Simulation summary

formula; space group; functional; magnetisation [T]; spin polarisation at Fermi level [%]
FeCu5Al2; P4/mmm; r²SCAN; 0.31; -15